Simulation summary

Calculations on PdHf3O (space group Cmcm) with PET-OMat-S (machine-learned potential) yield a G_H of 64.95 GPa, a VRH-averaged elastic modulus E of 171.7 GPa, a Poisson's ratio (Voigt–Reuss–Hill average) of 0.322, a v_L (polycrystal) of 4.333 km s⁻¹, a polycrystalline transverse sound velocity of 2.222 km s⁻¹ and a Debye characteristic temperature from elastic data of 290.4 K.
Calculations on FeCa2O3 (space group Immm) with PET-OMat-S (machine-learned potential) yield a G_H of 55.03 GPa, a VRH-averaged elastic modulus E of 136.4 GPa, a Poisson's ratio (Voigt–Reuss–Hill average) of 0.240, a v_L (polycrystal) of 6.474 km s⁻¹, a polycrystalline transverse sound velocity of 3.788 km s⁻¹ and a Debye characteristic temperature from elastic data of 528.1 K.
Calculations on FeSrSb2O6 (space group R3) (on the lattice of CaFeSb2O6) with MACE-MPA-0 (machine-learned potential) yield a G_H of 30.86 GPa, a VRH-averaged elastic modulus E of 82.98 GPa, an elastic modulus C11 of 199.4 GPa, an elastic modulus C12 of 128.2 GPa, an elastic modulus C13 of 77.83 GPa and an elastic modulus C33 of 65.15 GPa.
With GGA-PBEsol, we obtain for MnCu2SiSSe3 (space group Cm) a G_H of 24.21 GPa, a VRH-averaged elastic modulus E of 65.58 GPa, a largest on-site spin moment of 4.128 μB, a Poisson's ratio (Voigt–Reuss–Hill average) of 0.354, a v_L (polycrystal) of 4.668 km s⁻¹ and a polycrystalline transverse sound velocity of 2.217 km s⁻¹.
Calculations on Pt6TaGe (space group P4/mmm) with PET-MAD-S 1.6 (machine-learned potential) yield a G_H of 66.83 GPa, a VRH-averaged elastic modulus E of 179.1 GPa, an elastic modulus C11 of 286.0 GPa, an elastic modulus C12 of 143.4 GPa, an elastic modulus C13 of 138.4 GPa and an elastic modulus C33 of 265.4 GPa.
Calculations on SnHfBr6 (space group C2/m) with vdW-DF yield a G_H of 7.38 GPa, a VRH-averaged elastic modulus E of 18.88 GPa and a Poisson's ratio (Voigt–Reuss–Hill average) of 0.279.
Calculations on ZnMn4Hf (space group F-43m) with PET-OMat-S (machine-learned potential) yield a G_H of 47.01 GPa, a VRH-averaged elastic modulus E of 127.4 GPa, an elastic modulus C11 of 210.6 GPa, an elastic modulus C12 of 114.4 GPa, an elastic modulus C44 of 46.31 GPa and a Poisson's ratio (Voigt–Reuss–Hill average) of 0.355.
With rev-vdW-DF2, we obtain for HfSeHBr (space group R3m) a G_H of 26.23 GPa, a VRH-averaged elastic modulus E of 65.33 GPa, an elastic modulus C11 of 156.5 GPa, an elastic modulus C12 of 40.85 GPa and an elastic modulus C13 of 8.77 GPa.
With GGA-PBEsol, we obtain for Ga3BAs4 (space group Cm) a G_H of 50.46 GPa, a VRH-averaged elastic modulus E of 125.4 GPa, a Poisson's ratio (Voigt–Reuss–Hill average) of 0.242, a Vickers hardness H_V from an empirical formula of 7.620 GPa and a v_L (polycrystal) of 5.301 km s⁻¹.
Calculations on BaPbSn2O6 (space group Pmm2) with SevenNet-l3i5 (machine-learned potential) yield a G_H of 77.19 GPa, a VRH-averaged elastic modulus E of 191.9 GPa, a Poisson's ratio (Voigt–Reuss–Hill average) of 0.243, a v_L (polycrystal) of 5.418 km s⁻¹, a polycrystalline transverse sound velocity of 3.155 km s⁻¹ and a Debye characteristic temperature from elastic data of 427.2 K.
With EAM (force field), we obtain for Ag2Cu3 (space group I4/mmm) a G_H of 28.48 GPa, a VRH-averaged elastic modulus E of 79.01 GPa, an elastic modulus C11 of 156.6 GPa, an elastic modulus C12 of 84.55 GPa, an elastic modulus C13 of 111.9 GPa and an elastic modulus C33 of 121.2 GPa.
Calculations on paraelectric lithium tantalate with r²SCAN yield a G_H of 111.5 GPa, a VRH-averaged elastic modulus E of 273.1 GPa, an elastic modulus C11 of 308.4 GPa, an elastic modulus C12 of 68.02 GPa and an elastic modulus C13 of 109.0 GPa. As measured, LiTaO3 (R3c) has a Young's modulus of 200 GPa (approximate value). As measured, LiTaO3 (trigonal, R3c) has a shear modulus of 92.02 GPa (298 K, Hill average of single-crystal elastic constants).